According to r2SCAN ΔSCF, an In atom (with a share of the trapped electrons; neighbours O at 2.16, 2.17, 2.32 and 2.39 Å; nearest metal Ga at 2.64 Å; 2.59 Å from the defect) at an O vacancy holding one H (charge -1; as H on metal; the missing O was bonded to 2 Ga and 1 Zn; nearest metals Ga at 2.0 Å, Ga at 2.2 Å, In at 2.6 Å, Zn at 2.6 Å and Ga at 3.3 Å) in amorphous InGaZnO4 of low density (5.24 g/cm³) (remark: not checked against measurements; a learned potential made the glass; it may ionize in a larger cell; metals trap two of the electrons, and in HSE06 such forms are almost never as stable as charge +1; without the cell's charged background, about 0.2 eV higher per unit of positive charge) has an In 3d XPS binding energy shift vs. the mean over In atoms in the defect-free film of -0.35 eV.